| Crystal | System | Method | Remark | Standard deviation of the whole ESR pattern from In, Ga and H hyperfine splittings [mT] | Standard deviation of the whole ESR pattern from In, Ga and H hyperfine splittings (without the nucleus that adds most) [mT] | Participation ratio of the spin (as a share of a cell of about 170 atoms) |
|---|---|---|---|---|---|---|
| amorphous phase of InGaZnO4 (270 K/ps quench) | O vacancy (charge +1; the missing O was bonded to 2 In and 2 Zn; nearest metals Zn at 1.9 Å, In at 2.2 Å, In at 2.3 Å, Zn at 2.5 Å and Zn at 3.2 Å) | r2SCAN | not checked against measurements; a learned potential made the glass; this form is never the stable one in HSE06 | 164.1 | 33.3 | 0.089 |